With RPBE ΔSCF on r2SCAN+rVV10 geometries, we obtain for a surface Co atom (bonded to 9 Co, and to C of the adsorbate; 0.1 Å above the adsorbate-free surface's top heavy atom; one of 5 alike) beside the adsorbed product of the step ZnEt* → Zn* + Et* (earlier: ZnEt2 dissociates at its bond to Et) on clean Co(0001) surface (areal coverage of 1.19 per square nanometer) (remark: its lab check passed, but had no case like this; the product may have lower forms; about the mean of a spin-split line) a core-level Co 2p3/2 binding-energy shift (relative to the substrate's own line) of -0.16 eV.